DFT results

Hf2Si2SO7 [Cm] by MACE-MPA-0 (machine-learned potential) (remark: without LO-TO splitting) => maximum zone-center phonon frequency (no LO-TO splitting) 962 cm^-1
D022 TaAl3 [I4/mmm], +2% uniaxial strain along [110], other dimensions held by r2SCAN meta-GGA => calculated band gap 0.0 eV [experiment: unstrained TaAl3 (I4/mmm): band gap 0 eV (metallic, no gap)]
LiLu₄AlSe₈ [F-43m] by MACE-MPA-0 (machine-learned potential) => enthalpy of formation -1.6 eV per atom
GaAlAs₂ [P3m1], under 1 GPa by PBE0@PBE => calculated band gap 2.3 eV
Janus PtSSe [P3m1] by DFT-LDA => mean atomic volume 18 Å³/atom
TiSi (titanium monosilicide) [Cmmm], +3% (001) biaxial strain by r2SCAN meta-GGA (remark: doubtful) => elastic strain energy 15.55 meV atom⁻¹
GeSi5N8 [R-3m], at 3 GPa by GFN1-xTB (tight binding) => mean atomic volume 9 Å³/atom
Cu₂CdSnS₄ (CCdTS) [I-42m], in the Cu₂CdSnSe₄ lattice by DFT (PBEsol) (remark: without LO-TO splitting) => maximum zone-center phonon frequency (no LO-TO splitting) 271 cm^-1
Cs2Sr2Cl3Br3 [P-4m2] by DFT (PBE) (remark: doubtful) => orientationally averaged effective hole mass (harmonic average) 2.362 m₀
Bi₂SbTe₃ [P3m1], under uniaxial strain of -1.2% in the [1-100] direction by PBE+D3(BJ) => mean atomic volume 33 Å³/atom
RuCoSi4 [P4/mmm], at 16 GPa by DFT (PBE) => volumetric strain -7.431 %
SrCaHfZrO₆ [F-43m] by rSCAN => calculated smallest direct gap 4.060 eV